Calculated properties

Hf2Cu2GeSiAs2 (space group P-4m2, #115) | PET-OMat-S (machine-learned potential) | GH 61.98 GPa | Hill Young's modulus EH 158.8 GPa | C11 216.4 GPa | C12 84.05 GPa | C13 87.70 GPa | C33 152.5 GPa
Pd2Pt2Ni3 (space group Cmmm) | r2SCAN-L | mean density of states in a window of roughly ±0.2 eV centred on EF 1.221 states/eV per atom | spin polarization around the Fermi energy -43.31 % | largest on-site spin moment 0.830 Bohr magnetons